Task: estimate the DFT-HSE06 result for Mg<sub>2</sub>KCsSbAs [Imm2].
Answer: formation energy per atom -0.7 eV per atom

Task: estimate the DFT-HSE06 result for the (101) surface of LuAg<sub>4</sub> intermetallic [I4/m] (10.5 Å film) (remark: doubtful).
Answer: average DOS within approximately ±0.2 eV of the Fermi level 0.399 states/eV per atom

Q: What does DFT-r2SCAN give for Nb<sub>3</sub>Mo<sub>3</sub>Pt<sub>2</sub> intermetallic [R32]?
A: The ΔE<sub>mix</sub> vs. Pm-3n Mo<sub>3</sub>Pt and Pm-3n Nb<sub>3</sub>Pt is -18.84 meV per atom.

Task: estimate the DFT-r2SCAN result for a (101) film of MnFe2Al3 (about 8 Å thick ({310} on the underlying cubic axes), with Cd for the outermost Al) (remark: doubtful: the cell isn't fully relaxed).
Answer: work function φ 4.2 eV

Task: estimate the MACE-MPA-0 (machine-learned potential) result for FeCoPt intermetallic [I4mm] (remark: without LO-TO splitting).
Answer: highest optical phonon frequency at Γ 210 cm-1

Task: estimate the WC result for a (10-10) film of SrLa2Cu6 (about 13 Å thick ({11-20} on the underlying hexagonal axes), with Ag for the outermost Cu).
Answer: work function φ 3.4 eV

Q: What does DFT-PBEsol give for a substitutional nitrogen impurity at the oxygen site (next to 3 Ga and 1 Ni) in inverse spinel nickel gallate [Imma] (1 in 16) (remark: not the ground state)?
A: The net magnetic moment of the simulation cell (spin only) is 7 μB and the maximum spin magnetic moment on a single atom is 1.555 μB.

Q: What does WC give for the (11-20) surface of copper titanium germanide (CuTiGe) [P6<sub>3</sub>mc] (6.1 Å film) (remark: doubtful: it includes the strain energy of another functional's geometry)?
A: The surface energy σ is 1.9 J/m^2.

Task: estimate the DFT-HSE06 result for indium gallium aluminum antimonide (In<sub>2</sub>Ga<sub>3</sub>Al<sub>3</sub>Sb<sub>8</sub>) [P1].
Answer: unit-cell parameter a 4.406 Å, lattice parameter b 7.638 Å and lattice parameter c 15.17 Å

Q: What does optB88-vdW give for a neutral molybdenum antisite on the tungsten site (site 2 of 3) in TaW<sub>5</sub>Mo<sub>6</sub> intermetallic [Immm] (24-atom cell)?
A: The average DOS within approximately ±0.4 eV of the Fermi level is 0.514 states/eV per atom.

Q: What does r2SCAN+D3(BJ)-ATM give for YZnRhGe2 [I-4m2]?
A: The average DOS within approximately ±0.4 eV of the Fermi level is 0.389 states/eV per atom.

Task: estimate the MACE-MPA-0 (machine-learned potential) result for Hf2Co3Ge [P63/mmc].
Answer: elastic modulus C<sub>44</sub> 51.77 GPa, Poisson's ratio (Voigt–Reuss–Hill average) 0.320, longitudinal sound speed in the polycrystalline material 4.802 km/s, speed of sound (shear waves, polycrystal) 2.469 km/s and Θ<sub>D</sub> (elastic) 340.9 K

Task: estimate the DFT-r2SCAN result for Bi<sub>4</sub>SO<sub>3</sub>Te<sub>2</sub> [C222].
Answer: atomic volume 22 Å³/atom

Task: estimate the r2SCAN+rVV10 result for a neutral W vacancy (site 2 of 2) in TaNbW2S8 [P3m1] (36-atom cell, from the pure elements).
Answer: ΔE<sub>f</sub> 5.7 eV

Task: estimate the HSE06@PBE result for a (110)-oriented antifluorite lithium sulphide surface [Fm-3m] (16.0 Å film).
Answer: electron affinity (EA) 1.7 eV

Q: What does DFT-PBEsol give for the (110) surface of copper hafnium sulfide (Cu<sub>2</sub>HfS<sub>3</sub>) [C2/m] (3.6 Å film)?
A: The IP is 5.4 eV.

Task: estimate the DFT-HSE06 result for the neutral nitrogen vacancy (site 3 of 3) in VNb<sub>4</sub>C<sub>2</sub>N<sub>3</sub> [P3m1] (40-atom cell, from the pure elements) (remark: doubtful: it includes the strain energy of another functional's geometry).
Answer: ΔE<sub>f</sub> 3.3 eV

Q: What does DFT-HSE06 give for Ni<sub>2</sub>LaSbC [Cmcm]?
A: The formation energy per atom is -0.3 eV per atom.

Task: estimate the DFT-HSE06 result for the (001) surface of Ag<sub>6</sub>Al intermetallic [C2/m] (12.6 Å film).
Answer: average DOS within approximately ±0.2 eV of the Fermi level 0.235 states/eV per atom

Task: estimate the DFT-HSE06 result for the (110) surface of Sc<sub>3</sub>Rh intermetallic [Pnma] (7.8 Å film).
Answer: average DOS within approximately ±0.2 eV of the Fermi level 0.837 states/eV per atom

Task: estimate the DFT-HSE06 result for the (100) surface of SrO3 [Aea2] (17.6 Å film).
Answer: calculated E<sub>g</sub> 4.4 eV

Q: What does TPSS give for the neutral barium vacancy in BaAgSn intermetallic [P4/nmm] (24-atom cell, from the pure elements) (remark: doubtful: it includes the strain energy of another functional's geometry)?
A: The ΔE<sub>f</sub> is 2.8 eV.

Q: What does PBEsol+DMFT give for a substitutional zinc impurity at the manganese site in MnCo<sub>2</sub>Al intermetallic [Fm-3m] (1 in 8)?
A: The maximum PM-phase persistent d-shell moment is 3.249 μB and the largest instantaneous d-electron local moment is 3.471 μB.

Q: What does DFT-PBEsol give for the (10-10) surface of Mg<sub>2</sub>Tl intermetallic [P-62m] (7.0 Å film) (remark: doubtful)?
A: The average DOS within approximately ±0.2 eV of the Fermi level is 0.333 states/eV per atom.